r²SCAN predicts that Ag2MgSiS4 [I-4] (at 300 K) has a lattice thermal conductivity of 0.70 W/mK, an isotopically pure κ_ph of 0.71 W/mK, a κ_lat (grain size 100 nm) of 0.63 W/mK, a lattice thermal diffusivity α_L of 0.42 mm²/s, a heat capacity at constant volume (C_v) of 1.68 MJ/(m³ K) and a heat-capacity-weighted anharmonic linewidth-to-frequency ratio in percent of 4.8. r²SCAN predicts that AlP [P42/mnm] (at 300 K) has a 3rd-order/2nd-order force ratio in percent for thermal displacements with classical statistics of 17, a percentage of the inverse lifetime of heat-carrying phonons due to four-phonon collisions of 9 and a coherence contribution to lattice thermal conductivity in percent of 0.00.